First-principles data

randomly deposited and annealed oxygen on BCC W(100) (surface density 16.2 atoms/nm²), configurational average (2 samples), supercell area A = 161 Å² by r2SCAN (remark: the bare face reconstructs in this cell) => d(W–O), mean over bonds between added atoms and substrate 2.01 Å
the reaction AlH(CH3)2* → AlH(CH3)* + CH3* on Al-terminated Al3Ta(110) by RPBE//rev-vdW-DF2 (remark: this method puts whole depositions too far uphill) => ΔE_rxn (species adsorbed separately) 0.15 eV